{"formula": "vanadium manganese cobalt silicide (V₂Mn₃CoSi₂)", "sg": "R3m", "case": "neutral vacant manganese site (Va_Mn) (site 1 of 3), 32-atom host supercell", "xc": "r2SCAN meta-GGA", "remark": "doubtful: a missing or small moment may come from starting with too little spin, or none", "DOS near EF (about ±0.4 eV) [states/eV per atom]": 0.471}
{"formula": "Y4CuSeS2", "sg": "P2/m", "xc": "rev-vdW-DF2", "DOS near EF (about ±0.4 eV) [states/eV per atom]": 0.529}
{"formula": "barium lanthanum nickel arsenide (BaLaNi₂As₂)", "sg": "P3̄m1", "case": "tin dopant on an arsenic site (Sn_As), 1 out of 8", "xc": "DFT (PBEsol)", "DOS near EF (about ±0.4 eV) [states/eV per atom]": 0.726}
{"formula": "intermetallic Hf₃Cu₂Al₇", "sg": "C2/m", "case": "palladium dopant on a copper site (Pd_Cu), 1 out of 6", "xc": "DFT (PBEsol)", "DOS near EF (about ±0.4 eV) [states/eV per atom]": 0.332}
{"formula": "TiTaWMo", "sg": "F-43m", "case": "Re substituting for Mo, 1 in 8", "xc": "r2SCAN+rVV10", "DOS near EF (about ±0.4 eV) [states/eV per atom]": 1.091}
{"formula": "intermetallic Y₂RuPt₃Ga₄", "sg": "P4̄m2", "case": "neutral platinum antisite on the gallium site (Pt_Ga) (site 1 of 3), 30-atom host supercell", "xc": "DFT (PBEsol)", "DOS near EF (about ±0.4 eV) [states/eV per atom]": 0.492}
{"formula": "η2-AlCu", "xc": "AM05", "remark": "doubtful", "DOS near EF (about ±0.4 eV) [states/eV per atom]": 0.195}
{"formula": "scandium copper telluride (Sc₄CuTe)", "sg": "P2₁/m", "case": "iodine dopant on a tellurium site (I_Te), 1 out of 4", "xc": "r2SCAN+SOC", "DOS near EF (about ±0.4 eV) [states/eV per atom]": 0.944}
{"formula": "intermetallic TiCo₁₅Al₁₆", "sg": "Fm3̄m", "xc": "DFT (PBEsol)", "DOS near EF (about ±0.4 eV) [states/eV per atom]": 0.582, "spin polarization ratio near the Fermi energy [%]": 13.47, "maximum site-projected spin moment [μB]": 0.373}
{"formula": "ZrNi3S3", "sg": "R-3", "xc": "r2SCAN meta-GGA", "DOS near EF (about ±0.4 eV) [states/eV per atom]": 0.579, "spin polarization ratio near the Fermi energy [%]": -29.67, "maximum site-projected spin moment [μB]": 0.430}
{"formula": "Mg2Al3B10", "sg": "P6/mmm", "case": "Ag substituting for Mg, 25% Ag", "xc": "r2SCAN meta-GGA", "DOS near EF (about ±0.4 eV) [states/eV per atom]": 0.105}
{"formula": "intermetallic Au₈Cu₃", "sg": "C2/m", "case": "neutral hydrogen at an interstitial site (Hᵢ), 33-atom host supercell", "xc": "r2SCAN+SOC", "DOS near EF (about ±0.4 eV) [states/eV per atom]": 0.284}